Computed values

Within r2SCAN, an interstitial H atom (H<sub>i</sub>) in ZnNi<sub>2</sub>La<sub>3</sub> (P2<sub>1</sub>/c) is found to have a M<sub>tot</sub>(host cell + one H atom) − M<sub>tot</sub>(host cell) of 0.00 Bohr magnetons.